Calculated properties

PBEsol gives Pb2CGe (R3m) (+0.75% uniaxial strain along [0001]) a DOS within ~0.2 eV of EF of 0.262 states/eV per atom, a ⟨vF⟩ of 5.767 10⁵ m/s, a strain energy Es of 0.441 meV/atom and a uniaxial normal stress (compression negative) of 0.622 GPa. PET-OMat-S+D3(BJ) (machine-learned potential) gives wurtzite MgTe (-1.5% uniaxial strain along [11-20]) a strain energy Es of 0.779 meV/atom and a uniaxial normal stress (compression negative) of -0.497 GPa. r2SCAN+rVV10 predicts that monoclinic C5H4F2OS2 (C2/c) (+0.5% biaxial strain in the (100) plane) has a strain energy Es of 0.081 meV/atom and a mean in-plane normal stress in the tension-positive convention of 0.164 GPa. SG4 gives tetragonal CsHBr2 (I4/mcm) a bulk modulus B of 9 GPa. DD-r2SCANH predicts that Mg4TaNbO9 (P3c1) has a calculated minimum direct band gap of 6.602 eV. r2SCAN gives trigonal Pb3S2Te (P-3m1) a cell volume per atom of 29.2 Å^3/atom. PBEsol gives hexagonal RuBaO3 (P6_3mc) (-1.5% biaxial strain in the (10-10) plane) a DOS within ~0.2 eV of EF of 0.704 states/eV per atom, a strain energy Es of 4.379 meV/atom and a mean in-plane normal stress in the tension-positive convention of -2.958 GPa. HSE03 gives rhombohedral HgSnS2 (R-3m) (at 1.5 GPa) a calculated electronic band gap of 0.00 eV.